| crystal | system | method | remark | result |
|---|---|---|---|---|
| the gas-phase abstraction Al(N(CH3)2)3 + OH → Al(CH3NCH2)(N(CH3)2)2 + H2O | - | ωB97X-D3(BJ) | - | ΔrS(298 K, 1 bar) 27.7 J/(mol K); ZPE contribution to the enthalpy of reaction -3.1 kJ mol⁻¹ |
| Si(111), with one H on each top Si atom | etch step (*Si)GeBr3 + H2O(g) → *SiH + GeBr3(OH)(g) (H2O breaking the last Ge-Si back bond), 1.15 nm² cell | r2SCAN+rVV10 | - | Ge-O distance at the transition state (a bond that the reaction forms) 1.94 Å; Si-H distance at the transition state (a bond that the reaction forms) 1.98 Å; scissile O–H bond length in the transition structure 1.09 Å; scissile Ge–Si bond length in the transition structure 3.53 Å; transition-state imaginary frequency ν‡ (lower limit) 387 1/cm |
| gaseous SnCl2(OtBu) | name: (tert-butoxo)dichlorotin | r2SCAN-D4//ωB97X-D3(BJ) | not checked against measurements | ionization energy without geometry relaxation 8.73 eV; vertical electron affinity 2.73 eV; adiabatic electron affinity (EA_a) 3.59 eV; anion VDE 4.10 eV |
| isolated slab with 6 metal-atom layers built from bulk P21/c HfO2 in the (010) orientation | double-sided HF adsorption, 2 per side per 26 Å² cell | r2SCAN+rVV10 | not checked against measurements | expansion (+) or contraction (−) of the 1–2 cation layer spacing relative to bulk (numbering starts at the outermost layer, both faces averaged) 0.0 %; expansion (+) or contraction (−) of the 2–3 cation layer spacing relative to bulk (numbering starts at the outermost layer, both faces averaged) 0.1 %; expansion (+) or contraction (−) of the 3–4 cation layer spacing relative to bulk (numbering starts at the outermost layer, both faces averaged) -0.1 % |
| gaseous GaMe(hfac) | name: (hexafluoroacetylacetonato)(methyl)gallium | ωB97M-V//ωB97X-D3(BJ) | a ground state's spin is unsure | E(anion, optimized) − E(anion, neutral geometry) -0.81 eV |
| amorphous InGaZnO_x (In/Ga/Zn molar ratio 1/2/1) | O atom (bonded to 2 Ga and 1 Zn at 1.85 to 1.96 Å), defect-free, melt-quenched sample 1 | LAK on r2SCAN geometries | such values missed their lab check; a learned potential made the glass | nuclear quadrupole coupling constant C_Q of ¹⁷O 4.33 MHz |
| fragmentation of an isolated Ru(CO)3(N2) molecule into Ru(CO)3⁻ and N2 upon electron attachment | - | r2SCAN-D4//ωB97X-D3(BJ) | not checked against measurements | thermochemical reaction threshold ΔE(0 K) -1.00 eV |
| thermal ALD of IrSi on Si-terminated IrSi(011) (axes b < a < c) from Ir(Me-amd)(CO)2, then SiH3Cl | doses: 10 Pa for 2 s then 100 Pa for 10 s, with 5 s purges, Me-amd: N,N'-dimethylacetamidinate | a mean-field microkinetic model on RPBE//rev-vdW-DF2 (worse than guessing on published processes) | this model missed its lab check; growth from the precursor alone may be false; the precursor already loosens a ligand as it lands; the model has no sink for the precursor's carbon, so any that stays limits growth; some by-products' volatility is assumed; unlimited, CVD-like growth from an endless supply of gas, off the film's composition, with solid C favoured | net Ir gain per ALD cycle at a substrate temperature of 300 °C 5.7 atoms/nm²; net Si gain per ALD cycle at a substrate temperature of 300 °C 0.37 atoms/nm²; net Ir gain per ALD cycle at a substrate temperature of 400 °C 27 atoms/nm²; net Si gain per ALD cycle at a substrate temperature of 400 °C 5.4 atoms/nm² |
| atomic chlorine adsorbed on the Ge(100)-(2×1) surface with one SH and one H per dimer, all SH groups on the same side of the dimer row | surface coverage 0.78 /nm² | HSE06-D3//r2SCAN+rVV10 | not checked against measurements; the program warned about an electronic state; a self-trapped state could be lower; the gap nearly closes, so it's sensitive to the cell and method | adsorption energy, defined as E(adsorbate/surface) − E(surface) − E(free adsorbate) -1.63 eV; adsorption energy using one-half the total energy of free Cl2 as the zero -0.32 eV |
| Σ5 (001) twist grain boundary in fluorite CoSi2 | - | r2SCAN | not checked against measurements; may include another fault beside the boundary; a lower structure may exist | grain boundary energy 1.318 J/m²; excess volume normalized by grain boundary area 0.16 Å |
| gas-phase dissociation AlCl2(OMe)⁺ → AlCl(OMe) + Cl⁺ | - | ωB97M-V//ωB97X-D3(BJ) | not checked against measurements | 0 K dissociation energy 7.83 eV |
| α-cristobalite SiO2(101) with 4.9 single silanols per nm² | N atom (in C8H19MoN2; bonded to C and Mo; accepting an H bond from O; one of 2 alike) of the adsorbed product of the step O-Mo(NtBu)2(NMe2)* → O-MoH(NtBu)2* + MeN=CH2 (earlier: Mo(NtBu)2(NMe2)2 binds at O-H and loses NMe2 as HNMe2), coverage 0.61 per nm² | HSE06 ΔSCF on r2SCAN+rVV10 geometries | not checked against measurements; the product may have lower forms | core-level N 1s binding-energy shift (relative to N bonded to C and Mo in gaseous Mo(NtBu)2(NMe2)2) 0.85 eV |
| a shorted capacitor of polar (Pca21) HfO2 (001) between TaN(001) electrodes | 8 cation planes thick, rock-salt TaN strained to fit the film, abrupt single-domain model, polarization counted from cubic fluorite, planes counted from the interface that the polarization points away from | r2SCAN+rVV10 | not checked against measurements; the electrode is strained by up to 6.4%; an electrode reconstructed | local density of states at the Fermi energy in cation plane 1 0.023 per eV per cation; local density of states at the Fermi energy in cation plane 2 0.00071 per eV per cation; local density of states at the Fermi energy in cation plane 3 7.5e-05 per eV per cation; local density of states at the Fermi energy in cation plane 4 1e-05 per eV per cation; local density of states at the Fermi energy in cation plane 5 4.4e-05 per eV per cation; local density of states at the Fermi energy in cation plane 6 0.00087 per eV per cation |
| glassy Al2O3 | one Ar atom, at the limiting aperture of a single model cell, centered 2.03 Å from the closest atom of the undeformed glass, with a nearest contact of 2.37 Å from diffusant Ar to network Al | r2SCAN on r2SCAN+rVV10 geometries | not checked against measurements; a learned potential made the glass; bonds of the glass change; the gas only turns or shifts at the saddle | percolation barrier for permeation through the glass, measured from the free gas 5.00 eV; energy barrier for diffusion along the easiest path through the glass (highest point minus lowest-energy site) 2.98 eV |
| amorphous In-Ga-Zn oxide (In:Ga:Zn = 1:4:1) | O atom (bonded to 2 Ga and 1 Zn at 1.86 to 1.96 Å), defect-free, quenched sample 1 | HSE06 on r2SCAN geometries | such values missed their lab check; a learned potential made the glass | nuclear quadrupole coupling constant C_Q of ¹⁷O 6.36 MHz |
| amorphous InGaZnO4 with a low mass density of 5.24 g cm⁻³ | O atom (bonded to 2 Ga and 1 Zn; 3.87 Å from the defect) at an O vacancy holding one H (charge -1; as H on metal; the missing O was bonded to 2 In and 1 Zn; nearest metals In at 1.6 Å, In at 1.8 Å, Zn at 2.2 Å, Zn at 2.6 Å and In at 3.4 Å) | HSE06 on r2SCAN geometries | such values missed their lab check; a learned potential made the glass; metals trap two of the electrons, and in HSE06 such forms are almost never as stable as charge +1; the sign means little, as η is near 1 | nuclear quadrupole coupling constant C_Q of ¹⁷O -4.07 MHz |